- orthorhombic Sb2TeS2 (101) (space group Pnma, no. 62): r2SCAN+rVV10 (remark: perhaps lowered by a distortion) surface energy 0.18 J/m²
- orthorhombic BaPtP2O7 (space group Pnna, no. 52): DFT-HSE06 calculated least direct gap 4.29 eV, calculated band gap with spin-orbit coupling 4.18 eV